DFT results

* HfN (Fm-3m), free-standing 0.43 nm diameter [111] nanowire, 10 atoms per repeat, as Hf5N5, in a competing spin state with moments of up to 0.24 μB that sum to 0.67 μB: r2SCAN (remark: magnetic here, unlike the bulk, perhaps spuriously; not relaxed again in its lowest spin state; a lower magnetic state may have been missed) energy per 10-atom cell relative to the spin state with moments of up to 0.24 μB summing to 0.63 μB 0.009 eV